## ScAl (Pm-3m), randomly placed Sc vacancies, 6.1 per 100 lattice sites, or 12% of the Sc sites
PBEsol results
density of states at the Fermi level: 0.54 states/(eV atom)